Calculated properties

unsupported 6-cation-layer slab model of the rutile (P42/mnm) TiO2 (110) surface, 2×1 cell, bare, 2 Sc on Ti sites and 1 O vacancy per 38 Å² cell, dopants in the outermost cation layer
functional: one-shot HSE06 on r2SCAN+rVV10 orbitals and geometries
remark: not checked against measurements
solution energy (taking up bixbyite Sc2O3 and giving off rutile TiO2): 0.755 eV per Sc